DFT results

Crystal	Symmetry	Case	Functional	Result	measured
cubic ordered Zn<sub>0.75</sub>Cd<sub>0.25</sub>O	P-43m, #215	-	revPBE	hole mass (harmonic mean over directions) 0.230 m_e; energy of mixing from ZnO and CdO in the F-43m structure 21.58 meV/atom	-
rutile hafnium(IV) oxide(100) surface	-	d<sub>slab</sub> = 9.7 Å	PBE	electron affinity 3.58 eV	HfO2 (phase not stated): electron affinity 2.5 eV